Calculated properties

rutile GeO2, N(O)-H(i), charge 0, Cs symmetry, local vibrational mode: the highest of 3, mainly a stretch of N-H by DFT-r2SCAN → fractional contribution of the defect's hydrogen atom to the kinetic energy of the mode 0.94, fractional contribution of the defect's nitrogen atom to the kinetic energy of the mode 0.06, polar angle θ of the displacement relative to c (defect H) 90 deg
rock-salt MgO with 4 Be for Mg in 16 formula units, one quasi-random cell, (001) film clamped to the lattice of NbN, space group P1, pseudocubic axes a ≤ b, single domain at 0 K and fixed strain by r²SCAN+rVV10 with PBEsol's Born charges and ε∞ (remark: not checked against measurements; the rock-salt cell is far from its ideal form; the film keeps a shear from its dopants' order; r2SCAN+rVV10 missed a lab check of how strain shifts anatase's soft mode; r2SCAN+rVV10 misses the rise in permittivity seen in real (Be,Mg)O films) → out-of-plane polarization change ΔP_⊥ under a field of 1 MV/cm applied in the softer sense 0.61 μC/cm², capacitive energy density at 1 MV/cm (E ⊥ film plane, softer bias direction) 0.31 J/cm³
thermally activated atomic layer deposition of CoSi2 on (110)-oriented, Co/Si-terminated CoSi2 via alternating pulses of Co(tmeda)Cl2 (first) and SiH2Cl2 (second), doses: 10 Pa for 2 s then 100 Pa for 10 s, with 5 s purges, tmeda: tetramethylethylenediamine by a mean-field microkinetic model on r²SCAN+rVV10//rev-vdW-DF2 (worse than guessing on published processes) (remark: this model missed its lab check; growth from the precursor alone may be false; the model has no sink for the precursor's carbon, so any that stays limits growth; some by-products' volatility is assumed; saturation is unsure, as dense layers rebuild the surface; no growth of CoSi2, with solid C favoured; that may be false, as this functional puts deposition too far uphill) → net Co deposition per ALD cycle at 100 °C 0.00 atoms/nm², net Si deposition per ALD cycle at 100 °C 0.026 atoms/nm², net Co deposition per ALD cycle at 200 °C 0.019 atoms/nm², net Si deposition per ALD cycle at 200 °C 0.039 atoms/nm²
monoclinic HfO2 (P21/c, No. 14), W(Hf)-v(Hf), net spin moment: 2 μB for charge +2, 1 μB for charge +1 by DFT-r2SCAN (remark: the same atoms are lower as another defect; the pair isn't bound at some charges; the host also self-traps holes; from an extrapolated curve; such barriers missed their lab check, and real ones can be far lower) → E_b,p (classical, CC diagram, q = +1 before capture) 0.23 eV, Marcus-theory energy barrier to hole capture, initial charge +1 0.24 eV
non-polar Pbcn phase of HfO2 with 6.25% of the cations replaced by Sr and 12.5% by Nb, relaxed lattice parameters and positions (zero stress), one Hf26Nb4Sr2O64 SQS, no configurational averaging by r²SCAN+rVV10 (remark: not checked against measurements) → minimum pseudocubic lattice parameter 4.952 Å, intermediate edge length of the pseudocubic cell 5.186 Å, largest of the three pseudocubic cell lengths 5.622 Å
AlN, Si(Al)-v(Al), charge -1, spin 1/2, about C1 symmetry, nucleus: N with 4 Al at 1.89 to 1.90 Å, 2.9 Å from the atom with the most spin by DD-PBE0 on HSE06 geometries → isotropic hyperfine parameter A_iso of ¹⁴N 4.19 MHz, dipolar hyperfine coupling T of ¹⁴N (A∥ = A_iso + 2T) 1.93 MHz, ¹⁴N nuclear quadrupole coupling constant 0.07 MHz, spin density integrated over the atom's Voronoi cell 0.033 electrons
bare rutile TiO2(110), ordered monolayer of the phosphonic acid C4H11O3P (R-PO(OH)2 → RPO3H* + H*, R = butyl, H* on a surface anion) by rev-vdW-DF2 (remark: this kind of calculation missed its lab check; sensitive to the slab's thickness; at one density or more, not every molecule is bonded to the surface; at one density or more, protons moved, so the layer isn't quite the equation's product) → grafting density giving the lowest per-molecule energy (of 2.61, 3.49 and 5.23) 2.61 molecules/nm²
ferroelectric LiNbO3, Er(Li) center by DFT-HSE06 (remark: the host's gap is unsure; 4f levels left out) → trap level E_t − E_v (2+/1+) 4.50 eV, trap depth E_c − E_t (2+/1+) 0.63 eV